DFT results

compound & space group & method & bulk modulus [GPa] & observed \\
\hline
B12AsP & R3m & DFT-PBEsol & 197 & - \\
AlInGaAs3 & Cc & GFN1-xTB (tight binding) & 54 & - \\
ZnMnK4Te4 & I222 & PET-OMat-S (machine-learned potential) & 17 & - \\
SnCdLa2O6 & P21/c & DFT-PBEsol & 140 & - \\
ordered Mg0.5Zn0.5F2 & Cmmm & SevenNet-0 (machine-learned potential) & 93 & - \\
SnZrHf2O8 & Immm & MACE-MPA-0 (machine-learned potential) & 196 & - \\
CuCoNb & Imma & MACE-MPA-0 (machine-learned potential) & 206 & - \\
ordered HfNiSi0.75Ge0.25 & P-43m & MACE-MPA-0 (machine-learned potential) & 159 & - \\
ordered Mg0.2Zn0.8O & Imm2 & SevenNet-0 (machine-learned potential) & 126 & - \\
NiAgBaP2 & I-4m2 & DFT (LDA) & 69 & - \\
InGaAl2O6 & R3 & DFT-PBE & 191 & - \\
In2PN & P-4m2 & DFT-PBE & 82 & - \\
NaLiTaNbO6 & R3 & MACE-MPA-0 (machine-learned potential) & 66 & - \\
ordered Mg0.25Zn0.75S0.75Te0.25 & Amm2 & MACE-MPA-0 (machine-learned potential) & 56 & - \\
tungsten & Im-3m & SevenNet-l3i5 (machine-learned potential) & 322 & bulk modulus = 300 GPa (bcc, single crystal, 298 K, derived from measured single-crystal elastic constants) \\
HfZrGeTiO8 & I-4 & MACE-MPA-0+D3(BJ) (machine-learned potential) & 225 & - \\
Sn4AuCu3Mg4 & P-43m & PET-MAD-S 1.6 (machine-learned potential) & 69 & - \\
ordered Cd0.25Mg0.75O & Pm & DFT-PBEsol & 116 & - \\
InAl2P3 & P3m1 & GFN1-xTB (tight binding) & 69 & - \\
Cu4SiGeO8 & I-4m2 & SevenNet-0 (machine-learned potential) & 77 & - \\
NbTi2N3 & Immm & MACE-MPA-0 (machine-learned potential) & 268 & - \\
KNa5Au2O2 & I4/mmm & DFT-PBEsol & 32 & - \\
GeBiSbTe4 & R3m & optB88-vdW & 31 & - \\
SnSi2CGe2 & Imm2 & PET-OMat-S (machine-learned potential) & 81 & - \\